Simulation summary

* triclinic Pb7Se3Te4 (No. 1), neutral vacancy on the Te sublattice (site 3 of 4), supercell size: 42 atoms, reference: pure elements: DFT-PBEsol (remark: doubtful: it relaxed to a cell whose proportions differ from the given one's by over 8%) E_form 2.1 eV